First-principles data

| Compound | System | Method | Remark | Calculated largest energy gap near the Fermi level [eV] | Calculated energy gap between occupied and unoccupied states [eV] | Cell spin magnetic moment [Bohr magnetons] | max. atomic spin moment ms [Bohr magnetons] | lab value |
|---|---|---|---|---|---|---|---|---|
| α-gallium oxide | hafnium replacing gallium (HfGa), Hf doping level: 25% | DD-RSH-CAM | doubtful: a hybrid seldom loses a moment, so this one has probably kept a false state from its start | 3.826 | 0.000 | 0.111 | 0.044 | undoped Ga2O3 (α, corundum, R-3c): band gap 5.1 eV |